First-principles data

Crystal	Symmetry	Case	Method	Remark	Result
the gas-phase dissociative ionization e⁻ + Te(OEt)2 → Te(OEt) + OEt⁺ (rearranged) + 2 e⁻	-	-	B2GP-PLYP-D3(BJ)//ωB97X-D3(BJ)	not checked against measurements	minimum energy thermochemically required for the reaction at 0 K 8.66 eV
Cl atom transfer from adsorbed SiCl2CH2CHCH2 to the Si-terminated CoSi2(111) surface, leaving SiClCH2CHCH2*	-	-	optB88-vdW//rev-vdW-DF2	the same calculation in rev-vdW-DF2 missed its lab check	ETS − EIS, with the adsorbed reactant as initial state 0.40 eV
third intermediate in the aqueous cleavage of the Si-N bond of Si(NH2)2F-NHSiH3 (a cluster model of silicon nitride) by water (helped by ethylenediamine)	-	3 further explicit waters, etchant at 1 mol/L, associative path; at this point: adduct	ωB97M-V/SMD//B3LYP-D4	-	Si(central)–N(leaving) Wiberg index 0.41; intrinsic atomic orbital partial charge on the central silicon atom 1.81 e; leaving-nitrogen IAO charge -0.96 e; WBI of the newly formed Si–O bond 0.69
the aqueous cleavage of the Si-O bond of Si(OSiH3)2(CH3)-OSiH3 (a cluster model of a low-k organosilicate) by two HF	-	3 further explicit waters, etchant at 1 mol/L, its parts already together, direct path with no adduct	LC-ωPBE-D3(BJ)/SMD//B3LYP-D4	this method missed its lab check	overall free-energy barrier ΔG‡ (25 °C, largest climb from the reactants or any earlier minimum) 77.8 kJ/mol; lg(k/s⁻¹) per bond from Eyring theory at 25 °C and c(preassociated etchant) = 1 mol/L -0.8
single gas-phase pair of neutral Sr and Zr atoms	-	lowest electronic state found, relative to the separated-atom limit	scalar-relativistic PBE0	not checked against measurements	interatomic potential energy U(r) at r = 0.3 Å 9480.7 eV; interatomic potential energy U(r) at r = 0.35 Å 6324.3 eV; interatomic potential energy U(r) at r = 0.4 Å 4440.5 eV; interatomic potential energy U(r) at r = 0.45 Å 3241.5 eV; interatomic potential energy U(r) at r = 0.5 Å 2319.2 eV; interatomic potential energy U(r) at r = 0.6 Å 1262.4 eV
bixbyite In2O3	Ia-3	Fe on In's site, on the In site with 6 O neighbours at a mean 2.19 Å, net spin 4 μB at charge +1 and 5 μB at charge 0	DFT (r2SCAN)	this method missed its lab check	E(+/0) - E_VBM 0.68 eV; E_CBM - E(+/0) 0.99 eV
H2 on the Si(100)-(2×1):H surface, one H on every dimer atom	-	non-dissociative adsorption, θ = 0.85 nm⁻²	r2SCAN+rVV10	-	shortest adsorbate-surface H···H contact (non-bonded) 2.54 Å; largest Δd(H-H) on adsorption 0.002 Å
zinc and hafnium co-doped AlN, rocksalt phase, at 25% and 25% of the cation sites, respectively	-	fully relaxed, single Al24Zn12Hf12N48 SQS	r2SCAN+rVV10	-	effective CN of N 5.6; mean interatomic distance from N to its bonded neighbors 2.111 Å
monoclinic Al7N8Sc	Cm	substitutional carbon impurity at the nitrogen site, ordered alloy, site 4b, coordination 3 Al + 1 Sc, mean host bond length 1.91 Å	G0W0@r2SCAN + r2SCAN relaxation energies	an unsure finite-size correction; the host's gap may be too narrow; not converged with the cell's size; not checked against measurements	E(4+/3+) - E_VBM 0.55 eV
reaction CH4* → CH3* + H* on Al-terminated θ-CuAl2(001) precovered with 8.2 CH3 per nm²	-	lateral cell area: 1.46 nm²	optB88-vdW//rev-vdW-DF2	the same calculation in rev-vdW-DF2 missed its lab check on clean surfaces' barriers; the surface itself rearranges	ETS − EIS, with the adsorbed reactant as initial state 2.64 eV; ETS relative to the gas-phase reactant 2.46 eV; transition-state energy relative to that on the clean surface, both referenced to the gas phase 1.13 eV
F at the Rh(111)/TiN(111) coincidence interface with N-terminated TiN	-	1.00 nm² of interface per solute atom, surface cell ratio 16:13, relative rotation 13.9°, residual TiN strain -0.4% / -0.4%	RPBE	not checked against measurements; an idealized interface, with no sites tried inside the TiN; a lower, rearranged form isn't counted	segregation energy at the preferred site with respect to the substitutional position in bulk Rh (negative = exothermic) -1.65 eV
single gas-phase pair of neutral K and Bi atoms	-	lowest state found, head-on (180° c.m. scattering), c.m. energies	scalar-relativistic ωB97M-V	not checked against measurements	minimum approach distance at an energy of 300 eV 0.901 Å; minimum approach distance at an energy of 1000 eV 0.645 Å; minimum approach distance at an energy of 3000 eV 0.4507 Å
terminal O atom attached to only one Si near the a-SiO2/monolayer MoS2 heterointerface	-	0.5 Å into the amorphous SiO2 from interface 1, Fermi level at the VBM of monolayer MoS2, against H2 molecules	r2SCAN+rVV10	one site in one model; not checked against measurements	E_f from the H-passivated site, q = -1 3.26 eV
polar orthorhombic (Pca21) ZrO2 with S on 3.12% of the anion sites	-	no applied stress or strain, modeled with a Zr32O62S2 cell	hybrid DFT (HSE06)	not checked against measurements	B_VRH 198 GPa; shear modulus (Voigt–Reuss–Hill average) 101 GPa
a-In–Ga–Zn–O with cation ratio In:Ga:Zn = 1:2:1	-	O atom (bonded to 1 In and 2 Ga; 2.61 Å from the defect) at an O vacancy holding one H (charge -1; as H on metal; the missing O was bonded to 1 In, 2 Ga and 1 Zn; nearest metals Ga at 1.8 Å, In at 2.0 Å, In at 2.2 Å, Zn at 2.5 Å and In at 3.2 Å)	LAK on r2SCAN geometries	such values missed their lab check; a learned potential made the glass; the structure isn't a minimum in HSE06; metals trap two of the electrons, and in HSE06 such forms are almost never as stable as charge +1	nuclear quadrupole coupling constant C_Q of ¹⁷O 5.90 MHz
amorphous Si3N4 with 4.3 NH2 and 4.3 NH per nm²	-	reaction [C3H4F3S]* + MoO2Cl2 → Cl* + [C3H4F3S]MoO2Cl at a full inhibitor layer of CF3C2H4SH (bound by CF3C2H4SH + NH2* → C3H4SF3* + NH3; 3.4 per nm²), less one molecule per cell,, 1.16 nm² cell	optB88-vdW//r2SCAN+rVV10	not checked against measurements; a higher saddle may lie on the way; a lower path may exist; an unconfirmed saddle; its edge-sharing tetrahedra may be unusually reactive; one patch of a glass that a learned potential made; the reference layer relaxed to a lower form; the slab has a lower form	TS energy relative to separated reactants 0.74 eV; activation energy Ea referenced to the adsorbed state 1.63 eV
La-doped rocksalt Ga0.75Sc0.25N with 2.08% of the cation sites substituted	-	fully relaxed, single Ga35Sc12LaN48 SQS	DFT (r2SCAN)	not checked against measurements	cell parameter a 4.333 Å
CH3CH2I* → CH3CHI* + H* on Ir(111)	-	-	harmonic transition-state theory on optB88-vdW//rev-vdW-DF2	the same calculation in rev-vdW-DF2 missed its lab check on barriers; a reactant or product has no intact minimum	log10 k_fwd (s⁻¹) at 200 °C 4.4; log10 k_fwd (s⁻¹) at 300 °C 5.8; log10 k_fwd (s⁻¹) at 400 °C 6.7; log10 of the reactive uptake coefficient per gas-surface collision at T = 300 °C -1.0
tetragonal NbP	I4_1md	freestanding 0.67 nm thick membrane with (100) surface orientation, made, number of atomic layers: 4, T: 300 K, transport axis: [010]	PBEsol on rescaled r2SCAN geometries	not checked against measurements	ballistic Landauer conductance per unit width at μ − EF = -0.2 eV 4.24 G₀/nm; ballistic Landauer conductance per unit width at μ − EF = -0.1 eV 3.64 G₀/nm; ballistic Landauer conductance per unit width at μ − EF = +0.1 eV 4.69 G₀/nm; ballistic Landauer conductance per unit width at μ − EF = +0.2 eV 3.54 G₀/nm
the gas-phase ion-pair formation e⁻ + Et2O → OEt⁻ + C2H5⁺ + e⁻	-	parent molecule: diethyl ether	r2SCAN-D4//ωB97X-D3(BJ)	not checked against measurements	minimum energy thermochemically required for the reaction at 0 K 9.97 eV
substrate-free HfO2 film 7 cation layers thick, cut parallel to the (101) plane of the non-polar Pbcn crystal	-	Miller indices referred to a 4.9 × 5.7 × 5.2 Å cell, clean surface	r2SCAN+rVV10	not checked against measurements	average cation Bader charge in cation layer 1 (counted from the surface with the higher vacuum level) 2.61 e; average cation Bader charge in cation layer 2 (counted from the surface with the higher vacuum level) 2.64 e; average cation Bader charge in cation layer 3 (counted from the surface with the higher vacuum level) 2.65 e; average cation Bader charge in cation layer 4 (counted from the surface with the higher vacuum level) 2.66 e; average cation Bader charge in cation layer 5 (counted from the surface with the higher vacuum level) 2.66 e; average cation Bader charge in cation layer 6 (counted from the surface with the higher vacuum level) 2.65 e
Mo(110)-(2×1)-O (θ = 1/2, 3-fold hollow sites)	-	Cl atom (bonded to 3 Mo of the surface) of reacted AlCl3 (split into AlCl2 (on O) and Cl (on Mo)), surface concentration Γ = 0.89 nm⁻²	r2SCAN ΔSCF on r2SCAN+rVV10 geometries	its lab check passed, but had no case like this; other products may be lower	Cl 2p3/2 binding energy (referenced to the Fermi level, calibrated to one measured line) 198.98 eV
CoOCl → CoCl + O (gas phase)	-	-	PBE0-D3(BJ)//ωB97X-D3(BJ)	not checked against measurements	bond dissociation energy (BDE) at 0 K 4.15 eV
hexagonal BN	-	complex formed by an interstitial hydrogen atom and a boron vacancy, at the measured lattice, charge 0, spin 1, about C2v symmetry, nucleus: B with 3 N at 1.40 to 1.45 Å, 1.4 Å from the atom with the most spin, mean of 2 alike, the lower in isotropic coupling's size of 2 such	hybrid DFT (HSE06)	-	¹¹B quadrupolar coupling constant CQ 3.48 MHz; asymmetry parameter η 0.23; Voronoi spin population of the atom 0.004 electrons; s-orbital spin population in the atom's PAW sphere -0.002 electrons; site-projected net spin of p character (PAW sphere) -0.003 electrons
melt-quenched amorphous InGaZnO4 (quench rate 270 K/ps)	-	Ga atom (bonded to 4 O; 3.32 Å from the defect) at an O vacancy holding two H (charge +2; as one H on metal and a hydroxyl; the missing O was bonded to 3 Zn; nearest metals Zn at 1.8 Å, Zn at 2.2 Å, Zn at 2.5 Å, Zn at 3.2 Å and In at 3.7 Å)	HSE06 on r2SCAN geometries	such values missed their lab check; a learned potential made the glass	NQCC C_Q for Ga-71 16.4 MHz
bare Cu(111)	-	bis(ethylcyclopentadienyl)ruthenium adsorbed on a full inhibitor layer of 2,2,6,6-tetramethyl-3,5-heptanedione (enol) (bound by Hthd → C11H19O2* + ½ H2; 1.3 per nm²), 1.48 nm² cell	r2SCAN+rVV10	the inhibitors move aside, over an unknown barrier	shortest carbon–hydrogen distance, from the molecule to an inhibitor 2.50 Å; z(Ru, precursor) − z(top heavy atom, undisturbed layer) 0.5 Å; adsorbate net charge from Bader analysis -0.01 e
bare NiAl(110) surface	-	Cl atom (bonded to Al and Ni of the surface) of reacted PCl3 (split into P (on Al and Ni) and 3 × Cl (on Al and Ni)), surface concentration Γ = 1.08 nm⁻²	PBEsol ΔSCF on r2SCAN+rVV10 geometries	its lab check passed, but had no case like this; other products may be lower	Cl 2p3/2 binding energy (referenced to the Fermi level, calibrated to one measured line) 198.54 eV
Hf(OEt)4 adsorbed on amorphous SiO2 with 4.1 F per nm²	-	coverage 0.69 per nm², intact	ωB97M-V//r2SCAN+rVV10	not checked against measurements; one small patch, and a learned potential made the glass; counts from the monomer, though the vapour can be largely dimers; the surface is metastable, as it has a lower form	adsorption energy (negative if bound) -1.54 eV
Si-doped Σ5 (310)[001] symmetric tilt grain boundary in fcc Rh	-	number of solute atoms per unit GB area = 1.09 nm⁻²	RPBE	the same calculation in r2SCAN missed its lab check	most negative segregation energy among the sites, from the most stable site in bulk Rh (negative = attractive) -0.66 eV
clean Ru(0001) surface	-	RuO4 adsorbed on a full inhibitor layer of pyridine (bound by pyridine → pyridine*; 2.5 per nm²), less one molecule per cell,, slab cell with a surface area of 1.57 nm²	transition-state theory on optB88-vdW//r2SCAN+rVV10	not checked against measurements; with estimated vibrations	Arrhenius Ea for molecular desorption at 250 °C 4.21 eV; log10 of the first-order rate constant for molecular desorption in s⁻¹ at 150 °C -32.4; log10 of the first-order rate constant for molecular desorption in s⁻¹ at 250 °C -22.8; log10 of the first-order rate constant for molecular desorption in s⁻¹ at 350 °C -16.3
amorphous indium-zinc oxide (1:2 In:Zn)	-	In atom (bonded to 5 O; 2.98 Å from the defect) at interstitial H (charge -1; as a hydroxyl; nearest metals Zn at 2.5 Å, Zn at 2.5 Å, Zn at 2.6 Å, Zn at 2.6 Å and In at 2.7 Å)	HSE06 on r2SCAN geometries	such values missed their lab check, which had only other elements; a learned potential made the glass; it may ionize in a larger cell; metals trap two of the electrons, and in HSE06 such forms are almost never as stable as charge +1; the sign means little, as η is near 1	indium-115 quadrupolar coupling C_Q -205 MHz
4H-CSi	P6_3mc	tellurium–vacancy pair moving on the silicon sublattice, path: the lowest for long-range travel within one plane, charge +1	hybrid DFT (HSE06)	a rival form or path lies close; not checked against measurements	migration volume ΔVm = ∂Em/∂P 12.1 Å^3